DFT results

At the LDA level, PbSnSeTe [Amm2] (+1% (010) biaxial strain) shows a volume of 28 Å³ per atom.
According to PET-OMAD-S (machine-learned potential), Zr<sub>4</sub>GaZnC<sub>2</sub> [P-6m2] (remark: without LO-TO splitting) has a top optical phonon of 575 cm⁻¹.
According to vdW-DF3-opt1, monoclinic gallium(III) oxide has a calculated band gap of 2.1 eV. Experiment gives Ga2O3 (C2/m) a band gap of 4.8 eV.
According to OFR2, infinite-layer CaCuO<sub>2</sub> has a density of states within about 0.2 eV of the Fermi level of 0.172 states/eV per atom and a mean Fermi velocity of 6.834 10⁵ m/s.